formula; system; theory; remark; result
amorphous Al2O3 on amorphous InGaZn4O7; "Al atom (bonded to 4 O at 1.74 to 1.89 Å; 2.6 Å from the defect's centre; 2.2 Å into the amorphous Al2O3 from the interface) at interstitial O (charge 0; 1.4 Å into the amorphous Al2O3 from the interface) in a stack"; r2SCAN ΔSCF on HSE06 geometries; "atoms' shifts narrowly missed their lab check; one small model of the interface; includes a wider rearrangement of the stack; atoms move off their sites; the frozen core made Al's shifts 12% off in test molecules"; ΔBE (Al 2p, same atom, with defect minus without) -0.01 eV
monoclinic hafnium oxide; Al–Zr defect pair (Al_Hf–Zr_Hf), charge -1, atom: Zr with 7 O at 2.04 to 2.33 Å, part of the defect; PBEsol ΔSCF on r2SCAN geometries; such values missed their lab check, which had only other elements; Zr 3d core-level binding energy shift relative to substitutional Zr on the Hf site in charge state 0 -0.09 eV
amorphous Ga-Zn oxide (Ga:Zn = 5:1); O atom (bonded to 2 Ga and 1 Zn at 1.89 to 1.94 Å), defect-free, quenched sample 6; HSE06 on r2SCAN geometries; "such values missed their lab check; a learned potential made the glass"; ¹⁷O quadrupole coupling C_Q (eQV_zz/h) 5.10 MHz
Ni(tmeda)Cl₂* + AlCl₃* → Ni(tmeda)Cl* + AlCl₄* over Al-terminated NiAl(100); tmeda: tetramethylethylenediamine; rev-vdW-DF2; this method puts whole depositions too far uphill; reaction energy relative to isolated adsorbed species, without coadsorbate interactions 0.08 eV
Sc_Si defect 1.6 Å beneath the Ni/Si-terminated (010) surface of NiSi; axes b < a < c; BEEF-vdW on rescaled rev-vdW-DF2 geometries; the same calculation in rev-vdW-DF2 missed its lab check on pure metals; "Sc_Si defect formation energy with chemical potentials from solid Sc and solid Si -0.08 eV; segregation energy ΔE_seg referenced to a like site 5.0 Å beneath the surface (negative values favour this site) -0.36 eV"
aqueous conversion of [Cu(C5H7O2)2]⁻ (distorted trigonal planar, singlet, ligand bound by 1 C and 2 carbonyl O) to [Cu(C5H7O2)2(H2O)]⁻ (seesaw, singlet, ligand bound by 3 carbonyl O); "balanced by liquid water; ligand, in any protonation state: acetylacetonate"; r2SCAN-D4/SMD//B3LYP-D4 with no outer waters; not checked against measurements; standard Gibbs free energy change at 25 °C 34.3 kJ mol⁻¹
rock salt AlN with Li on 2.08% of the cation sites and Si on 4.17% of the cation sites; stress-free, one quasi-random Al45Si2LiN48 cell; HSE06 on r2SCAN+rVV10 geometries; the same calculation in r2SCAN+rVV10 missed its lab check; total energy relative to the wurtzite structure 298.2 meV per formula unit
4-atom copper cluster on the (110) surface of silicon, each top Si atom capped by one H; lowest form found, unreacted with the surface; rev-vdW-DF2; "the same calculation in r2SCAN+rVV10 missed its lab check; includes a change of depth between the clusters; rests on an intact structure that is metastable against reacting with the surface"; "energy required to detach a single atom from the cluster onto the bare surface as an isolated adatom 1.37 eV; fragmentation energy into adsorbed clusters of 2 and 2 atoms 1.32 eV"
reaction chd* → cyclo[CH2CHCHCHCHCH]* + H* on Ru(0001) precovered with 2.5 acac per nm²; 1.59 nm² cell, acac: acetylacetonate, chd: 1,3-cyclohexadiene; harmonic transition-state theory on RPBE//rev-vdW-DF2; "any barrier to entering the layer is left out; may be too fast, as any rise to the separated fragments isn't counted"; common logarithm of the reaction probability per surface collision from the gas phase at 300 °C, layer blocking not included -10.9
regular Ge-Ge bond with an added F atom near the GeO₂/Ge(001) interface; 1.1 Å into the Ge from interface 1; DFT-r2SCAN; "one site in one model; a metastable level in HSE06; the same calculation in HSE06 missed its lab check"; energy of the +1/0 charge transition level above the valence-band maximum of germanium 0.26 eV
freestanding (001)-oriented ZrO₂ thin film 6 cation layers thick, cut from the ferroelectric orthorhombic Pca2_1 phase; polar axis c, 1×2 cell, with 2 × (OH⁻ added on the positive face and H⁺ added on the negative face), doped with 2 Y for Zr and 1 O vacancy per 53 Å² cell, dopants in the outermost cation layer at the polarization's negative face; r2SCAN+rVV10; "not checked against measurements; includes a lasting rearrangement of the host; sensitive to the arrangement of H"; doping-induced change in the vacuum level difference (positive polar surface minus negative polar surface) -0.80 eV
single layer of SnS-type GeS; at +4% strain along the armchair axis with the other axis held, in a form that is relaxed from a start with the two planes slid opposite ways, and the metals close together between the chalcogens, on the polar form's lattice; DFT-PBEsol; not checked against measurements; total energy with respect to the polar structure 2.68 meV per 4-atom cell